Computed values

gaseous SiF3(iPr-amd)⁺, doublet, cation of: (N,N'-diisopropylacetamidinato)trifluorosilane | ωB97X-D3(BJ) | Hirshfeld spin population on the N,N'-diisopropylacetamidinato ligand 0.97